HSE06 (our DFT code, on a learned potential's structure, coarse mesh) run on Σ5(310) boundary in Mo with S segregated interstitially at both position 1 and position 3 finished: segregation energy per point defect = -2.62 eV
r2SCAN (VASP, unrelaxed, k points: 4) run on phosphorus interstitial at site 2 (3 Ti and 5 Si neighbours) in an amorphous Ti0.50Si0.50 contact layer on silicon (sample 23) finished: segregation energy E_seg from the bulk = 2.35 eV, n-SBH change = 0.014 eV
HSE06 with spin–orbit coupling run on Se_Si at the a-Ni0.50Si0.50/Si contact (plane 2, site 2, 4 Si neighbours, sample 4) finished: segregation energy E_seg from the bulk = -1.65 eV, n-SBH change = -0.651 eV
HSE06 (VASP, on a learned potential's structure) run on O hopping along O-V(for Si³⁺)-CH2(for O) in amorphous SiO2 with an oxygen vacancy (around 110: Si-O-Si 148° and 155°) finished: migration barrier height ΔE_m = 0 eV
r2SCAN (our DFT code, free layers: 2, layers: 4) run on atomic oxygen on a Cu monolayer on Rh/Cu(111) at a strain of +2.7% finished: adsorption energy E_ads of O at 1/4 monolayer = -2.14 eV, differential adsorption energy of oxygen on going from 1/4 to 1/2 monolayer = -0.72 eV
CCSD(T) at the basis limit run on oxidative addition of the H3Sn–OH bond to BF finished: activation barrier for insertion = 21.36 kJ/mol, net energy change from reactants to products = -305.63 kJ/mol
r2SCAN (VASP, on a learned potential's structure, cutoff ev: 450, mesh ang: 32) run on Σ13(320) grain boundary in copper with one sulfur atom occupying interstice 1 and another replacing the host atom at the expanded site finished: segregation energy per point defect = -1.10 eV
r2SCAN (our DFT code, free layers: 2, k points: 12, layers: 4) run on O2 on a monolayer of Rh on Ir(111), bare finished: activation barrier for dissociation of O2 = 0.00 eV, E_ads(O2, dissociative) = -4.13 eV
the mean of r2SCAN and BEEF-vdW run on O-covered Os monolayer on Os/Ru(0001) finished: adsorption energy E_ads of O at 1/4 monolayer = -2.42 eV, perpendicular O vibrational frequency at 1/4 ML = 516 cm^-1, layer inversion energy for the two outermost layers under adsorbed oxygen = 0.00 eV atom⁻¹
r2SCAN (our DFT code, unrelaxed, k points: 2) run on substitutional phosphorus impurity at the a-Ni0.50(Si,Ge)0.50-on-Si0.5Ge0.5 contact (sample 4, atomic plane 2, Si site 1, first shell of 3 Ge and 1 Si) finished: segregation energy E_seg from the bulk = -0.97 eV, n-SBH change = -0.341 eV
r2SCAN (VASP, relaxed, arrangements: 3) run on Si hop via Si0–Si2+–O at the (001) Si/SiO2 interface (model B, strain ε = +1.4%, entry 46, d_Si–Si = 2.34 Å, θ_Si–O–Si = 150°) finished: E_f (relative to the atom in c-Si) = 4.43 eV
HSE06 (VASP, on a learned potential's structure, mesh: 2, spin orbit: False) run on Si hopping along O-Sn(for Si⁴⁺)-O at a Si(110)/SiO2 interface, model D (around 18: Si-O-Si 130° and 127°) finished: ΔE of the hop = 0.300 eV
CCSD(T) at the basis limit run on oxidative addition of the H3Si–NHSiH3 bond to AlH finished: BE of the complex = 41.79 kJ/mol, activation barrier for insertion = 38.13 kJ/mol, net energy change from reactants to products = -168.43 kJ/mol
BEEF-vdW (VASP) run on O adlayer formed by exposing a monolayer of Pd on Ru(0001) to 3 langmuir of O2 at 350 K finished: adsorption energy of the last O atoms added = -0.62 eV, average O adsorption energy = -0.61 eV
r2SCAN run on Se for Si in the film (site 1, with 3 Ge and 1 Si as neighbours) at a contact of amorphous Ti0.50(Si,Ge)0.50 on Si0.5Ge0.5, wide sample 6 finished: V_doped − V_undoped = 10.3 Å^3, remaining energy difference once the dopant is removed = 0.00031 eV, magnitude of the irreversible volume change left after dopant removal = 0.33 Å^3
r2SCAN (our DFT code, free layers: 2, k points: 12, layers: 4) run on atomic oxygen on a Re monolayer on Pd/Re(0001) at a strain of -1% finished: adsorption energy E_ads of O at 1/4 monolayer = -3.59 eV, perpendicular O vibrational frequency at 1/4 ML = 516 cm^-1